Calculated properties

Crystal, Theory, Valence band lineup (film measured from the substrate) [eV], Conduction band lineup (film measured from the substrate) [eV]
"LaYO3(100)/Xe(110) junction, coincidence cell 2", r²SCAN+rVV10 with HSE06 band edges, 2.11, 1.49
InSb(110)/CdP2(010) junction, r²SCAN+rVV10 with HSE06 band edges, 0.0411, -1.99